DFT results

Crystal & Symmetry & System & Functional & Remark & Result \\
\hline
NiAl & Pm-3m & free-standing 0.72 nm thick (100) film, 5 atomic layers, both faces Al-terminated, with 6.1 N atoms/nm² adsorbed in an ordered layer on the top face, 300 K, current along [010] & RPBE on rescaled r2SCAN geometries & not checked against measurements & Sharvin conductance per unit width with E$_{F}$ shifted by -0.2 eV 7.73 G₀/nm; Sharvin conductance per unit width with E$_{F}$ shifted by -0.1 eV 7.29 G₀/nm; Sharvin conductance per unit width with E$_{F}$ shifted by +0.1 eV 7.75 G₀/nm; Sharvin conductance per unit width with E$_{F}$ shifted by +0.2 eV 7.34 G₀/nm \\
CoAl & Pm-3m & self-supporting film (orientation (110), thickness 1.2 nm), slab of 6 atomic layers, ordered F adlayer (8.9 atoms/nm²) on the top surface, 300 K, transport along [001] & RPBE on rescaled PBEsol geometries & not checked against measurements & ballistic conductance divided by width (G$_{b}$/W) 8.83 G₀/nm; ballistic conductance per unit cross-sectional area 0.561 ×10¹⁵ S/m²; (G$_{bal}$/A)/(G$_{bal}$/A)_bulk 1.20; electrical conductivity normalized to the bulk value for the same constant relaxation time 0.788; ballistic conductance normalized to the clean-film value in the same crystallographic direction 0.865 \\
Pt & Fm-3m & self-supporting film (orientation (100), thickness 2.94 nm), 15-atomic-layer film with current flowing along [011] at 300 K & r2SCAN on rescaled PBEsol geometries & not checked against measurements & ballistic conductance divided by width (G$_{b}$/W) 62.6 G₀/nm; ballistic conductance per unit cross-sectional area 1.64 ×10¹⁵ S/m²; (G$_{bal}$/A)/(G$_{bal}$/A)_bulk 0.807; electrical conductivity normalized to the bulk value for the same constant relaxation time 0.626 \\
CuAl2 & I4/mcm & free-standing 0.37 nm thick (101) film, 6 atomic layers, both faces Al-terminated and cut 0.34 Å above the next Cu layer, 300 K, current along [1-1-1] & r²SCAN & not checked against measurements & ballistic conductance divided by width (G$_{b}$/W) 4.29 G₀/nm; ballistic conductance per unit cross-sectional area 0.889 ×10¹⁵ S/m²; (G$_{bal}$/A)/(G$_{bal}$/A)_bulk 0.931; electrical conductivity normalized to the bulk value for the same constant relaxation time 0.498 \\
W & Im-3m & self-supporting film (orientation (110), thickness 1.79 nm), 8-atomic-layer film with current flowing along [001] at 300 K & PBEsol + non-self-consistent spin-orbit coupling on rescaled r2SCAN geometries & not checked against measurements & Sharvin conductance per unit width with E$_{F}$ shifted by -0.2 eV 23.2 G₀/nm; Sharvin conductance per unit width with E$_{F}$ shifted by -0.1 eV 23.1 G₀/nm; Sharvin conductance per unit width with E$_{F}$ shifted by +0.1 eV 24.8 G₀/nm; Sharvin conductance per unit width with E$_{F}$ shifted by +0.2 eV 25.5 G₀/nm \\
TiN & Fm-3m & self-supporting film (orientation (100), thickness 0.64 nm), 3-atomic-layer film with current flowing along [011] at 300 K & r²SCAN & not checked against measurements & Sharvin conductance per unit width with E$_{F}$ shifted by -0.2 eV 9.09 G₀/nm; Sharvin conductance per unit width with E$_{F}$ shifted by -0.1 eV 9.47 G₀/nm; Sharvin conductance per unit width with E$_{F}$ shifted by +0.1 eV 9.92 G₀/nm; Sharvin conductance per unit width with E$_{F}$ shifted by +0.2 eV 10.2 G₀/nm \\
RhAl & Pm-3m & free-standing 1.89 nm thick (110) film, 9 atomic layers, 300 K, current along [001] & RPBE on rescaled r2SCAN geometries & not checked against measurements & ballistic conductance divided by width (G$_{b}$/W) 13.2 G₀/nm; ballistic conductance per unit cross-sectional area 0.531 ×10¹⁵ S/m²; (G$_{bal}$/A)/(G$_{bal}$/A)_bulk 1.11; electrical conductivity normalized to the bulk value for the same constant relaxation time 0.893 \\
MoSi$_{2}$ & I4/mmm & self-supporting film (orientation (110), thickness 1.81 nm), 8-atomic-layer film with current flowing along [1-10] at 300 K & PBEsol + non-self-consistent spin-orbit coupling on rescaled r2SCAN geometries & not checked against measurements & Sharvin conductance per unit width with E$_{F}$ shifted by -0.2 eV 5.02 G₀/nm; Sharvin conductance per unit width with E$_{F}$ shifted by -0.1 eV 4.05 G₀/nm; Sharvin conductance per unit width with E$_{F}$ shifted by +0.1 eV 9.24 G₀/nm; Sharvin conductance per unit width with E$_{F}$ shifted by +0.2 eV 9.85 G₀/nm \\